DFT results

scalar-relativistic CCSD(T) gives an isolated neutral Mo–Sn atom pair (most stable electronic state found, E = 0 for the dissociated atoms) (remark: not checked against measurements) a two-body interaction energy at 1.6 Å separation of 20.49 eV, a two-body interaction energy at 1.8 Å separation of 7.715 eV, a two-body interaction energy at 2 Å separation of 2.078 eV, a two-body interaction energy at 2.2 Å separation of -0.213 eV and a two-body interaction energy at 2.4 Å separation of -1.087 eV.

scalar-relativistic r2SCAN predicts that an isolated neutral Mg–Re atom pair (most stable electronic state found, E = 0 for the dissociated atoms) (remark: not checked against measurements; lacks spin-orbit coupling, which matters here) has a two-body interaction energy at 2.6 Å separation of -0.291 eV.

scalar-relativistic LDA gives an isolated neutral N–Pb atom pair (most stable electronic state found, E = 0 for the dissociated atoms) (remark: not checked against measurements; lacks spin-orbit coupling, which matters here) a two-body interaction energy at 0.8 Å separation of 179.7 eV, a two-body interaction energy at 0.9 Å separation of 110.4 eV, a two-body interaction energy at 1 Å separation of 67.97 eV, a two-body interaction energy at 1.1 Å separation of 41.07 eV, a two-body interaction energy at 1.2 Å separation of 23.77 eV and a two-body interaction energy at 1.3 Å separation of 12.66 eV.

scalar-relativistic r2SCAN predicts that an isolated neutral Ba–Ta atom pair (most stable electronic state found, E = 0 for the dissociated atoms) (remark: not checked against measurements; lacks spin-orbit coupling, which matters here) has a two-body interaction energy at 2 Å separation of 3.037 eV, a two-body interaction energy at 2.2 Å separation of 0.046 eV, a two-body interaction energy at 2.4 Å separation of -1.186 eV and a two-body interaction energy at 2.6 Å separation of -1.699 eV.

scalar-relativistic r2SCAN predicts that an isolated neutral Hg–Pb atom pair (most stable electronic state found, E = 0 for the dissociated atoms) (remark: not checked against measurements; lacks spin-orbit coupling, which matters here) has a two-body interaction energy at 2 Å separation of 5.202 eV, a two-body interaction energy at 2.2 Å separation of 1.665 eV, a two-body interaction energy at 2.4 Å separation of 0.194 eV, a two-body interaction energy at 2.6 Å separation of -0.358 eV and a two-body interaction energy at 2.8 Å separation of -0.507 eV.

scalar-relativistic ωB97M-V predicts that an isolated pair of neutral Cr and Ba atoms (lowest electronic state found, relative to the separate atoms) (remark: not checked against measurements) has a two-body interaction energy at 0.3 Å separation of 8315.9 eV, a two-body interaction energy at 0.35 Å separation of 5622.1 eV, a two-body interaction energy at 0.4 Å separation of 3961.4 eV, a two-body interaction energy at 0.45 Å separation of 2845.0 eV, a two-body interaction energy at 0.5 Å separation of 2042.7 eV and a two-body interaction energy at 0.6 Å separation of 1100.8 eV.

scalar-relativistic PBE0 gives an isolated neutral Ar–Mo atom pair (most stable electronic state found, E = 0 for the dissociated atoms) (remark: not checked against measurements) a two-body interaction energy at 3.25 Å separation of 0.081 eV and a two-body interaction energy at 3.5 Å separation of 0.040 eV.

scalar-relativistic CCSD(T) predicts that an isolated neutral Ir–Pt atom pair (most stable electronic state found, E = 0 for the dissociated atoms) (remark: not checked against measurements) has a two-body interaction energy at 0.45 Å separation of 7868.8 eV and a two-body interaction energy at 1 Å separation of 318.9 eV.